DFT results

Task: estimate the r2SCAN+rVV10 result for the (110) surface of Y3GaN (Pm-3m).
Answer: γ_surf 1.50 J m-2